r2SCAN predicts that a Zn atom (bonded to 4 O; 4.00 Å from the defect) at interstitial H (charge +1; as a hydroxyl; nearest metals Ga at 2.4 Å, In at 2.5 Å, In at 2.7 Å, In at 2.9 Å and In at 3.0 Å) in InGaZnO4 in the amorphous state (remark: such values missed their lab check; a learned potential made the glass) has a ⁶⁷Zn quadrupole coupling constant (C_Q) of -26.5 MHz and an electric field gradient asymmetry parameter of 0.26.